r2SCAN with HSE06 band edges run on α-Ti4Bi2O11, V_O defect, 8f (0.18, 0.26, 0.72) (remark: further charges may be stable) finished: zero phonon line (hole capture at charge 0) = 2.32 eV, relaxation energy (hole capture at charge 0) = 1.16 eV, mean phonon energy (hole capture at charge 0) = 35 meV, classical barrier to nonradiative capture (hole capture at charge 0) = 0.29 eV, emission peak if radiative (hole capture at charge 0) = 1.16 eV, emission width at 300 K (hole capture at charge 0) = 0.62 eV
HSE06 run on β-Si3N4 (P63/m), Al on Si's site next to B on Si's site (remark: the host may rearrange around Al_Si–B_Si(+1); shallow levels aren't counted) finished: highest stable charge = 1 e
HSE06 run on ScYO3 (Ibca), V_Y defect, on the 8d position, fractional coordinates 0.25, 0.03, 0 (remark: further charges may be stable) finished: transition level above valence band (-1/-3) = 1.94 eV, transition level below conduction band (-1/-3) = 3.70 eV
PBE0 run on monoclinic ZrO2 (P21/c), (Ga_Zr + Si_Zr) complex (remark: the host may rearrange around Ga_Zr–Si_Zr(+1)) finished: transition level above valence band (+1/0) = 1.01 eV